DFT results

With r2SCAN meta-GGA, we obtain for the (110) surface of MgAl2O4 (space group Imma) a surface energy per unit area of 1.75 J m⁻². Measurements on MgAl2O4 (spinel, Fd-3m) find a mean surface energy of 1.8 J/m² (surface enthalpy, average over faces, derived indirectly, oxide melt solution calorimetry). With r2SCAN meta-GGA, we obtain for He at an interstitial site (He_i) in Al2Lu4C5 (space group P2/m, No. 10) (remark: in a cell of 44 atoms) a He–host binding energy for a single guest atom of -0.94 eV and a relaxation volume of one He interstitial of 0.3 Å³.